compound	space group	theory	remark	heat of formation [eV atom⁻¹]	measured
Sn₂PbSe₃	Immm	r²SCAN	-	-0.50	-
cubic barium metatitanate	-	r²SCAN	-	-3.40	BaTiO3 (P4mm): formation enthalpy -394.8 kcal/mol
Ga₂Tl	I4/mmm	OFR2	-	0.14	-
HgZnCd₄S₆	P1	SevenNet-0+D3(BJ) (machine-learned potential)	-	-0.62	-
Pb3Hg2S4Se	R3m	PBEsol	-	-0.35	-
AuCoBa₂N	P4/mmm	vdW-DF-cx	doubtful: it includes the strain energy of another functional's geometry	-0.65	-
TiRh4Zn2Ge	I4mm	HSE06	doubtful: it includes the strain energy of another functional's geometry	-0.89	-
ScS₂	C2/m	r²SCAN	-	-1.80	-
ordered Cs₀.₅Rb₁.₅PBr₅	Pmm2	r2SCAN+D4	-	-1.35	-
CoRh₅	P3̄m1	PBEsol	-	0.03	-
Pd₄Rh₅	I4/mmm	N12	doubtful: it includes the strain energy of another functional's geometry	0.10	-
antiperovskite TlY₃C	Pm3̄m	optB88-vdW	-	-0.60	-
GaHgZnV	I4/mmm	vdW-DF-cx	doubtful: it includes the strain energy of another functional's geometry	-0.16	-
CrRh6Sn	P4/mmm	r²SCAN	-	-0.21	-
AgNi₂Sb	P4/mmm	r²SCAN	-	0.12	-
LuHOSe	P2₁/m	PBEsol	-	-1.96	-